Sn solute in TiSi<sub>2</sub> in Fddd (chemical potentials bounded by the elemental phases or spontaneous vacancy formation, competing compounds not considered) was studied in optB86b-vdW on r2SCAN geometries (remark: the same calculation in r2SCAN missed its lab check), where its activation energy for Si-vacancy-mediated diffusion at equilibrium under Ti-rich conditions, referenced to the most stable site equals 2.13 eV and its activation energy for Si-vacancy-mediated diffusion at equilibrium under Si-rich conditions, referenced to the most stable site equals 2.96 eV.
Within scalar-relativistic r2SCAN, the In–Tl pair (neutral atoms, isolated) (for the lowest-energy unrestricted determinant found) is found to have a net number of unpaired electrons at 0.9 Å of 0.00, a net number of unpaired electrons at 1 Å of 0.00, a net number of unpaired electrons at 1.1 Å of 0.00, a net number of unpaired electrons at 1.2 Å of 2, a net number of unpaired electrons at 1.3 Å of 2 and a net number of unpaired electrons at 1.4 Å of 2.
The reaction Mo(PhEt)2 → Mo(PhEt)* + PhEt (Mo(PhEt)2 = bis(ethylbenzene)molybdenum) at a full inhibitor layer of butanal (bound by butanal → C4H8O*; 0.9 per nm²) on amorphous Si<sub>3</sub>N<sub>4</sub> with surface densities of 4.3 NH<sub>2</sub> and 4.3 NH per nm² (10 Pa gas pressure, 1.16 nm² cell) was studied in transition-state theory on ωB97M-V//r2SCAN+rVV10 (remark: not checked against measurements; crowded by its periodic images; from a constrained structure, not a true saddle; its edge-sharing tetrahedra may be unusually reactive; one patch of a glass that a learned potential made; the slab has a lower form; with estimated vibrations), where its Arrhenius activation energy E<sub>a</sub> with the adsorbed state as initial state, T = 250 °C equals 1.74 eV and its log k (base 10, k in s⁻¹) for the surface reaction from the adsorbed state at 250 °C equals -5.7.
Within HSE06 ΔSCF on r2SCAN+rVV10 geometries, a Cl atom (in Cl2H2NZr; bonded to Zr; one of 2 alike) of the adsorbed product of the step O-ZrCl3* + NH3 → O-ZrCl2(NH2)* + HCl (earlier: ZrCl4 binds at O-H and loses Cl as HCl) on silanol-terminated SiO<sub>2</sub> (α-cristobalite, (101) face) with 4.9 single ≡Si–OH sites per nm² (θ = 0.61 nm⁻²) (remark: its lab check passed, but had no case like this; the product may have lower forms) is found to have a BE(Cl 2p3/2) relative to E<sub>vac</sub> of the surface prior to adsorption (single-line experimental calibration) of 204.71 eV.
Within scalar-relativistic ωB97M-V, the Sb–Bi pair (neutral atoms, isolated) (lowest electronic state found, relative to the separated-atom limit) (remark: not checked against measurements; lacks spin-orbit coupling, which matters here) is found to have an interaction energy at a separation of 1.2 Å of 155.9 eV, an interaction energy at a separation of 1.3 Å of 101.9 eV, an interaction energy at a separation of 1.4 Å of 67.17 eV, an interaction energy at a separation of 1.5 Å of 44.28 eV, an interaction energy at a separation of 1.6 Å of 28.90 eV and an interaction energy at a separation of 1.8 Å of 11.19 eV.
MoO2Cl2 adsorbed on a full inhibitor layer of benzaldehyde (bound by benzaldehyde → C7H5O* + ½ H2; 2.0 per nm²), less one molecule per cell, on Mo (110), bare (slab cell with a surface area of 1.54 nm²) was studied in transition-state theory on r2SCAN+rVV10 (remark: not checked against measurements; with estimated vibrations), where its Arrhenius E<sub>des</sub> for intact molecular desorption at 400 °C equals 4.85 eV, its log10(A<sub>des</sub> / s⁻¹) for molecular desorption at 400 °C equals 18.2, its 250 °C rate constant for desorption as the intact molecule, as log10(k/s⁻¹) equals -28.6, its 400 °C rate constant for desorption as the intact molecule, as log10(k/s⁻¹) equals -18.2 and its 550 °C rate constant for desorption as the intact molecule, as log10(k/s⁻¹) equals -11.6.
Within harmonic transition-state theory on RPBE//rev-vdW-DF2, the reaction SiHF3* → SiHF2* + F* on Si-terminated PtSi(011) (axes b < a < c) (remark: the reactant is unbound in this method, so this means little) is found to have a base-10 logarithm of the forward reaction rate constant in s⁻¹ at 200 °C of 0.3, a base-10 logarithm of the forward reaction rate constant in s⁻¹ at 300 °C of 2.2 and a base-10 logarithm of the forward reaction rate constant in s⁻¹ at 400 °C of 3.6.
Within LC-ωPBE-D3(BJ)/SMD//B3LYP-D4, the aqueous cleavage of the Si-O bond of SiF2-O in the ring SiF2O(SiH2O)4 (a cluster model of SiO2) by HF2⁻ (with 3 extra explicit water molecules and 1 M etchant, via an associative route) (remark: this method missed its lab check; in ωB97M-V/SMD it lies below a neighboring minimum, so is no barrier from that side) is found to have a Gibbs free energy change at 25 °C from the isolated reactants to the third transition state (transfer of hydrogen) of -6.3 kJ/mol.
Within r2SCAN, an O atom (bonded to 1 In and 3 Zn; 3.47 Å from the defect) at interstitial H (charge -1; as H on metal; nearest metals Zn at 1.6 Å, Zn at 1.8 Å, In at 2.9 Å, Zn at 3.0 Å and In at 3.3 Å) in non-crystalline In–Ga–Zn oxide with [In]:[Ga]:[Zn] = 1:1:4 (remark: such values missed their lab check; a learned potential made the glass; usually not the lowest form at this charge) is found to have a C_Q (e²qQ/h) of ¹⁷O of -4.00 MHz and an electric field gradient asymmetry parameter of 0.74.
the aqueous equilibrium [La(H2O)9]³⁺ + C2H4O7P2⁴⁻ ⇌ [La(C2H4O7P2)(H2O)5]⁻ + 4 H2O (ligand, in any protonation state: 1-hydroxyethane-1,1-diphosphonate) was studied in ωB97M-V/SMD//B3LYP-D4 with 12 explicit outer waters (remark: this method missed its lab check; the method's mean absolute error on like measurements is 1.8 log units), where its log₁₀ K<sub>bind</sub> (25 °C) equals 12.8 and its standard Gibbs free energy of reaction at 25 °C equals -72.9 kJ/mol.
Interstitial oxygen diffusion in cubic ZnS (path: the lowest for long-range travel, charge -2) was studied in r2SCAN (remark: not checked against measurements), where its activation energy for migration under hydrostatic strain, volume change -1.5% equals 1.672 eV, its activation energy for migration under hydrostatic strain, volume change +1.5% equals 1.802 eV, its E<sub>m</sub> at -2% biaxial (001) in-plane strain, most favourable orientation equals 1.628 eV, its diffusion barrier for the most favourable orientation under uniaxial [110] loading, strain -1% equals 1.665 eV and its diffusion barrier for the most favourable orientation under uniaxial [110] loading, strain +1% equals 1.711 eV.
few-layer WSe<sub>2</sub> (N = 3) in the AbA CaC AbA configuration (site letters run upward through the stack, cations lowercase and anions uppercase) was studied in optB86b-vdW (remark: not checked against measurements), where its mean electrostatic potential at the atomic positions in layer 2 referenced to that in layer 1 (bottom layer counted first) equals 57.2 mV and its mean electrostatic potential at the atomic positions in layer 3 referenced to that in layer 2 (bottom layer counted first) equals -57.2 mV.
one V atom on free-standing pristine monolayer 1T-HfS2 was studied in RPBE on r2SCAN+rVV10 geometries (remark: the same calculation in r2SCAN+rVV10 missed its lab check; may not be converged), where its maximum binding energy over all sites, relative to the free atom (positive = bound) equals 3.23 eV.
Within r2SCAN+rVV10, a free-standing HfO<sub>2</sub> slab (parent phase: polar orthorhombic Pca21, orientation: (101), cation layers: 8) (polar direction c, strained +3% along both in-plane directions, no surface passivation) (remark: not checked against measurements; it may have no barrier to the lower form; only metastable) is found to have an average bond length of 2-fold coordinated O at the positive polar surface of 2.00 Å, a mean QTAIM charge of O with 2 nearest-neighbour cations at the polarisation's positive face of -1.27 e, an average bond length of 3-fold coordinated O at the positive polar surface of 2.12 Å and a mean QTAIM charge of O with 3 nearest-neighbour cations at the polarisation's positive face of -1.32 e.
Within RPBE//rev-vdW-DF2, NH3 adsorbed on Ru(0001) precovered with 1.3 chd per nm² (1.59 nm² cell, chd: 1,3-cyclohexadiene) (remark: the same calculation in rev-vdW-DF2 missed its lab check on clean surfaces; the search may have missed a lower arrangement of the layer) is found to have an adsorbate binding energy (negative = attractive) of -0.46 eV.
atomic Cl adsorbed on Mo/N-terminated β-Mo2N(001) was studied in rev-vdW-DF2, where its ΔZPE_ads equals 0.03 eV, its net atoms-in-molecules (AIM) charge of the adsorbate equals -0.61 e, its work function shift on adsorption at 1 adsorbate per 1.08 nm² equals 0.21 eV and its wavenumber of the stiffest harmonic adsorbate mode equals 227 1/cm.